HSE06 on r²SCAN geometries run on amorphous ternary oxide containing indium and zinc in a mole ratio of 1 to 1, In atom (neighbours O at 2.13, 2.15, 2.21, 2.22 and 2.28 Å; H at 1.93 Å; nearest metal Zn at 3.13 Å; 1.92 Å from the defect) at an O vacancy holding one H (charge +1; as H on metal; the missing O was bonded to 3 In; nearest metals In at 1.9 Å, In at 2.3 Å, In at 2.6 Å, Zn at 3.3 Å and Zn at 3.3 Å) (remark: such values missed their lab check, which had only other elements; a learned potential made the glass; includes a lasting rearrangement of the glass) finished: ¹¹⁵In C_Q = 156 MHz, ηQ = 0.36
a mean-field microkinetic model on RPBE//rev-vdW-DF2 (worse than guessing on published processes) run on thermal ALD of Ir on Ir(211) using Ir(EtCp)(COD) and H2O, doses: 10 Pa for 2 s then 100 Pa for 10 s, with 5 s purges, cod: 1,5-cyclooctadiene (remark: this model missed its lab check; every site acts as a step edge in the model; the precursor already loosens a ligand as it lands; the model has no sink for the precursor's carbon, so any that stays limits growth) finished: minimum temperature of the ALD window, scanned from 50 to 400 °C = 375 °C
HSE06 on r²SCAN geometries run on a-InGaZnO (In:Ga:Zn = 1:2:1), O atom (bonded to 1 In, 1 Ga and 1 Zn; 3.94 Å from the defect) at an O vacancy with two H 2.2 and 4.7 Å away (charge +2; as one H on metal and a hydroxyl; the missing O was bonded to 2 In, 1 Ga and 1 Zn; the metals nearest to the vacant site are Zn at 2.0 Å, Ga at 2.1 Å, In at 2.5 Å, In at 2.9 Å and Ga at 3.2 Å) (remark: such values missed their lab check; a learned potential made the glass) finished: nuclear quadrupole coupling constant C_Q of ¹⁷O = 4.85 MHz
rev-vdW-DF2 run on Ta_Ti defect at a depth of 2.8 Å in Si/Ti-terminated C54-TiSi2(131), axes chosen so that a < b < c finished: h_Ta above the clean-surface top atomic plane = -2.82 Å, Δr(Ta) relative to the lattice site = 0.00 Å, shortest d(Ta–Si) = 2.59 Å, shortest d(Ta–Ti) = 3.11 Å, Bader charge of the tantalum atom = 0.74 e, largest atomic displacement in the host lattice = 0.05 Å